Q: What does r2SCAN+U+rVV10 give for orthorhombic MnB2O4 in Pbcn?
A: The maximum local magnetic moment is 4.18 μB, the spontaneous magnetization is 0.00 T and the E(lowest non-FM order) − E(FM) is -1 meV per magnetic atom.

Q: What does r2SCAN+rVV10 give for triclinic Cu3VO6 in P-1?
A: The maximum local magnetic moment is 0.62 μB, the spontaneous magnetization is 0.00 T and the E(lowest non-FM order) − E(FM) is -9 meV per magnetic atom.

Q: What does r2SCAN meta-GGA give for Ti2Fe2Ir2GaGe in P-4m2?
A: The maximum local magnetic moment is 1.83 μB, the spontaneous magnetization is 0.00 T, the unsigned degree of spin polarisation at EF is 0.00 % and the E(lowest non-FM order) − E(FM) is -98 meV per magnetic atom.

Q: What does r2SCAN+rVV10 give for monoclinic V2Te3 in C2/m?
A: The maximum local magnetic moment is 2.29 μB, the spontaneous magnetization is 0.00 T, the unsigned degree of spin polarisation at EF is 0.00 % and the E(lowest non-FM order) − E(FM) is -64 meV per magnetic atom.